rhombohedral GeSi3 [#160] ((0001) plane strained biaxially by -0.8%) was studied in r²SCAN, where its length of lattice vector a equals 3.852 Å, its lattice parameter c equals 19.07 Å, its density equals 3.189 g/cm^3, its mean nearest-neighbour distance equals 2.357 Å, its shortest Si–neighbor distance in the first coordination shell equals 2.350 Å and its longest center-to-vertex distance in the Si coordination polyhedron equals 2.402 Å.